Simulation summary

* LiMg2Ag [P4/mmm]: r²SCAN phonon-limited resistivity at 300 K 5.8 μΩ cm
* Ge7Se6Br2 [R3m]: r2SCAN+rVV10 formation energy -0.16 eV per atom
* Na4Bi2Te [I4/mmm]: optB86b-vdW volume 29.8 Å³ per atom
* Ra2CuHg [Amm2]: r²SCAN density 7.66 g/cm³, energy above competing phases 92 meV/atom, cohesive energy 1.99 eV/atom, states at Fermi level 0.64 per eV per atom